| Compound | Symmetry | Theory | Result |
|---|---|---|---|
| Au2ZrSr | P4/mmm | GGA-PBEsol | resistivity times mean free path, ρλ (mean over directions) 12.11 10⁻¹⁶ Ω m²; resistivity times mean free path, ρλ (in the basal plane) 9.271 10⁻¹⁶ Ω m²; resistivity times mean free path, ρλ (along c) 31.30 10⁻¹⁶ Ω m²; Poisson's ratio (Hill average) 0.345; longitudinal speed of sound in a polycrystal 3.347 km/s; transverse speed of sound in a polycrystal 1.629 km/s |
| AlZnNiLa | R3m | GGA-PBEsol | resistivity times mean free path, ρλ (mean over directions) 14.45 10⁻¹⁶ Ω m²; resistivity times mean free path, ρλ (in the basal plane) 13.17 10⁻¹⁶ Ω m²; resistivity times mean free path, ρλ (along c) 17.92 10⁻¹⁶ Ω m²; Poisson's ratio (Hill average) 0.328; longitudinal speed of sound in a polycrystal 4.375 km/s; transverse speed of sound in a polycrystal 2.215 km/s |
| BaNiSn2 | R-3m | GGA-PBEsol | resistivity times mean free path, ρλ (mean over directions) 18.99 10⁻¹⁶ Ω m²; resistivity times mean free path, ρλ (in the basal plane) 15.57 10⁻¹⁶ Ω m²; resistivity times mean free path, ρλ (along c) 33.85 10⁻¹⁶ Ω m²; Poisson's ratio (Hill average) 0.270; longitudinal speed of sound in a polycrystal 3.799 km/s; transverse speed of sound in a polycrystal 2.133 km/s |
| Cu2InBa | R3m | GGA-PBEsol | resistivity times mean free path, ρλ (mean over directions) 18.10 10⁻¹⁶ Ω m²; resistivity times mean free path, ρλ (in the basal plane) 14.36 10⁻¹⁶ Ω m²; resistivity times mean free path, ρλ (along c) 37.69 10⁻¹⁶ Ω m²; Poisson's ratio (Hill average) 0.368; longitudinal speed of sound in a polycrystal 3.191 km/s; transverse speed of sound in a polycrystal 1.460 km/s |
| NbTiC | R3m | GGA-PBEsol | resistivity times mean free path, ρλ (mean over directions) 10.05 10⁻¹⁶ Ω m²; resistivity times mean free path, ρλ (in the basal plane) 11.29 10⁻¹⁶ Ω m²; resistivity times mean free path, ρλ (along c) 8.237 10⁻¹⁶ Ω m²; Poisson's ratio (Hill average) 0.416 |
| ordered Ba0.5Sr0.5Zn | P4/mmm | GGA-PBEsol | resistivity times mean free path, ρλ (mean over directions) 15.98 10⁻¹⁶ Ω m²; resistivity times mean free path, ρλ (in the basal plane) 14.29 10⁻¹⁶ Ω m²; resistivity times mean free path, ρλ (along c) 20.98 10⁻¹⁶ Ω m²; Poisson's ratio (Hill average) 0.212; longitudinal speed of sound in a polycrystal 3.220 km/s; transverse speed of sound in a polycrystal 1.947 km/s |
| V2CSn | R-3m | GGA-PBEsol | resistivity times mean free path, ρλ (mean over directions) 8.057 10⁻¹⁶ Ω m²; resistivity times mean free path, ρλ (in the basal plane) 7.223 10⁻¹⁶ Ω m²; resistivity times mean free path, ρλ (along c) 10.48 10⁻¹⁶ Ω m²; Poisson's ratio (Hill average) 0.346; longitudinal speed of sound in a polycrystal 5.338 km/s; transverse speed of sound in a polycrystal 2.587 km/s |
| AlZnZr2 | P4/mmm | GGA-PBEsol | resistivity times mean free path, ρλ (mean over directions) 10.81 10⁻¹⁶ Ω m²; resistivity times mean free path, ρλ (in the basal plane) 8.591 10⁻¹⁶ Ω m²; resistivity times mean free path, ρλ (along c) 22.31 10⁻¹⁶ Ω m²; Poisson's ratio (Hill average) 0.318; longitudinal speed of sound in a polycrystal 5.242 km/s; transverse speed of sound in a polycrystal 2.708 km/s |
| CaLaS2 | P4/mmm | GGA-PBEsol | resistivity times mean free path, ρλ (mean over directions) 18.98 10⁻¹⁶ Ω m²; resistivity times mean free path, ρλ (in the basal plane) 18.20 10⁻¹⁶ Ω m²; resistivity times mean free path, ρλ (along c) 20.77 10⁻¹⁶ Ω m²; Poisson's ratio (Hill average) 0.257; longitudinal speed of sound in a polycrystal 5.616 km/s; transverse speed of sound in a polycrystal 3.211 km/s |
| HfPtPd2 | I4/mmm | GGA-PBEsol | resistivity times mean free path, ρλ (mean over directions) 16.64 10⁻¹⁶ Ω m²; resistivity times mean free path, ρλ (in the basal plane) 19.73 10⁻¹⁶ Ω m²; resistivity times mean free path, ρλ (along c) 12.67 10⁻¹⁶ Ω m²; Poisson's ratio (Hill average) 0.317; longitudinal speed of sound in a polycrystal 4.647 km/s; transverse speed of sound in a polycrystal 2.408 km/s |
| MoTiZr | P3m1 | GGA-PBEsol | resistivity times mean free path, ρλ (mean over directions) 11.97 10⁻¹⁶ Ω m²; resistivity times mean free path, ρλ (in the basal plane) 22.85 10⁻¹⁶ Ω m²; resistivity times mean free path, ρλ (along c) 6.130 10⁻¹⁶ Ω m²; Poisson's ratio (Hill average) 0.393; longitudinal speed of sound in a polycrystal 5.027 km/s; transverse speed of sound in a polycrystal 2.112 km/s |
| AlW2 | P-3m1 | GGA-PBEsol | resistivity times mean free path, ρλ (mean over directions) 9.065 10⁻¹⁶ Ω m²; resistivity times mean free path, ρλ (in the basal plane) 8.261 10⁻¹⁶ Ω m²; resistivity times mean free path, ρλ (along c) 11.26 10⁻¹⁶ Ω m²; Poisson's ratio (Hill average) 0.320; longitudinal speed of sound in a polycrystal 5.141 km/s; transverse speed of sound in a polycrystal 2.644 km/s |
| Hf2CCd | R3m | GGA-PBEsol | resistivity times mean free path, ρλ (mean over directions) 15.60 10⁻¹⁶ Ω m²; resistivity times mean free path, ρλ (in the basal plane) 12.56 10⁻¹⁶ Ω m²; resistivity times mean free path, ρλ (along c) 30.23 10⁻¹⁶ Ω m²; Poisson's ratio (Hill average) 0.357; longitudinal speed of sound in a polycrystal 3.896 km/s; transverse speed of sound in a polycrystal 1.836 km/s |
| AgAuPdY | I-4m2 | GGA-PBEsol | resistivity times mean free path, ρλ (mean over directions) 16.05 10⁻¹⁶ Ω m²; resistivity times mean free path, ρλ (in the basal plane) 14.67 10⁻¹⁶ Ω m²; resistivity times mean free path, ρλ (along c) 19.78 10⁻¹⁶ Ω m²; Poisson's ratio (Hill average) 0.352; longitudinal speed of sound in a polycrystal 3.935 km/s; transverse speed of sound in a polycrystal 1.880 km/s |
| ScSr2 | R-3m | GGA-PBEsol | resistivity times mean free path, ρλ (mean over directions) 19.76 10⁻¹⁶ Ω m²; resistivity times mean free path, ρλ (in the basal plane) 19.98 10⁻¹⁶ Ω m²; resistivity times mean free path, ρλ (along c) 19.34 10⁻¹⁶ Ω m²; Poisson's ratio (Hill average) 0.318; longitudinal speed of sound in a polycrystal 3.012 km/s; transverse speed of sound in a polycrystal 1.556 km/s |
| Sc2ZnO | R3m | GGA-PBEsol | resistivity times mean free path, ρλ (mean over directions) 14.17 10⁻¹⁶ Ω m²; resistivity times mean free path, ρλ (in the basal plane) 11.90 10⁻¹⁶ Ω m²; resistivity times mean free path, ρλ (along c) 22.94 10⁻¹⁶ Ω m²; Poisson's ratio (Hill average) 0.380; longitudinal speed of sound in a polycrystal 5.424 km/s; transverse speed of sound in a polycrystal 2.389 km/s |
| TiTaWAl | P4mm | GGA-PBEsol | resistivity times mean free path, ρλ (mean over directions) 18.14 10⁻¹⁶ Ω m²; resistivity times mean free path, ρλ (in the basal plane) 16.88 10⁻¹⁶ Ω m²; resistivity times mean free path, ρλ (along c) 21.32 10⁻¹⁶ Ω m²; Poisson's ratio (Hill average) 0.302; longitudinal speed of sound in a polycrystal 5.008 km/s; transverse speed of sound in a polycrystal 2.667 km/s |
| AuTi2C | R-3m | GGA-PBEsol | resistivity times mean free path, ρλ (mean over directions) 9.738 10⁻¹⁶ Ω m²; resistivity times mean free path, ρλ (in the basal plane) 7.603 10⁻¹⁶ Ω m²; resistivity times mean free path, ρλ (along c) 22.21 10⁻¹⁶ Ω m²; Poisson's ratio (Hill average) 0.334; longitudinal speed of sound in a polycrystal 5.311 km/s; transverse speed of sound in a polycrystal 2.650 km/s |
| ZrNbCO | P4/mmm | GGA-PBEsol | resistivity times mean free path, ρλ (mean over directions) 7.401 10⁻¹⁶ Ω m²; resistivity times mean free path, ρλ (in the basal plane) 6.032 10⁻¹⁶ Ω m²; resistivity times mean free path, ρλ (along c) 13.55 10⁻¹⁶ Ω m²; Poisson's ratio (Hill average) 0.281; longitudinal speed of sound in a polycrystal 7.662 km/s; transverse speed of sound in a polycrystal 4.228 km/s |
| AlZnCuBa | R3m | GGA-PBEsol | resistivity times mean free path, ρλ (mean over directions) 16.39 10⁻¹⁶ Ω m²; resistivity times mean free path, ρλ (in the basal plane) 14.95 10⁻¹⁶ Ω m²; resistivity times mean free path, ρλ (along c) 20.29 10⁻¹⁶ Ω m²; Poisson's ratio (Hill average) 0.295; longitudinal speed of sound in a polycrystal 3.925 km/s; transverse speed of sound in a polycrystal 2.115 km/s |
| CuAuLa2 | P4/mmm | GGA-PBEsol | resistivity times mean free path, ρλ (mean over directions) 10.21 10⁻¹⁶ Ω m²; resistivity times mean free path, ρλ (in the basal plane) 9.261 10⁻¹⁶ Ω m²; resistivity times mean free path, ρλ (along c) 12.84 10⁻¹⁶ Ω m²; Poisson's ratio (Hill average) 0.362; longitudinal speed of sound in a polycrystal 3.138 km/s; transverse speed of sound in a polycrystal 1.460 km/s |
| Hf2BSe | R3m | GGA-PBEsol | resistivity times mean free path, ρλ (mean over directions) 16.71 10⁻¹⁶ Ω m²; resistivity times mean free path, ρλ (in the basal plane) 13.14 10⁻¹⁶ Ω m²; resistivity times mean free path, ρλ (along c) 36.59 10⁻¹⁶ Ω m²; Poisson's ratio (Hill average) 0.213; longitudinal speed of sound in a polycrystal 5.038 km/s; transverse speed of sound in a polycrystal 3.044 km/s |
| CaPtN | P4/mmm | GGA-PBEsol | resistivity times mean free path, ρλ (mean over directions) 11.95 10⁻¹⁶ Ω m²; resistivity times mean free path, ρλ (in the basal plane) 90.48 10⁻¹⁶ Ω m²; resistivity times mean free path, ρλ (along c) 4.367 10⁻¹⁶ Ω m²; Poisson's ratio (Hill average) 0.282; longitudinal speed of sound in a polycrystal 4.765 km/s; transverse speed of sound in a polycrystal 2.626 km/s |
| ZrScMg | I4mm | GGA-PBEsol | resistivity times mean free path, ρλ (mean over directions) 17.94 10⁻¹⁶ Ω m²; resistivity times mean free path, ρλ (in the basal plane) 18.34 10⁻¹⁶ Ω m²; resistivity times mean free path, ρλ (along c) 17.20 10⁻¹⁶ Ω m²; Poisson's ratio (Hill average) 0.267; longitudinal speed of sound in a polycrystal 5.179 km/s; transverse speed of sound in a polycrystal 2.918 km/s |